| crystal | system | functional | remark | change in electron barrier height, ΔΦB,n (positive = higher EWF) [eV] |
|---|---|---|---|---|
| Nb_Hf in the TiN(001)/m-HfO2(010)/TiN(001) stack | 3.1 Å from the electrode's outer plane at interface 1, in the monoclinic HfO2, at a site bonded to 7 O, 9.4×10¹³ per cm² | HSE06 | one site in one model; includes another atom's leaving its site; includes a wider rearrangement of the stack; another form of the defect shifts it differently; only its sign was checked against measurements | 0.19 |
| La substituting for Al in a stack of amorphous Al2O3 sandwiched between Mo(110) electrodes, with 6.2 nm⁻² of excess O | 2.4 Å from the electrode's outer plane at interface 1, at a site bonded to 5 O, 8.9×10¹³ per cm² | HSE06 | one site in one model; only its sign was checked against measurements | 0.03 |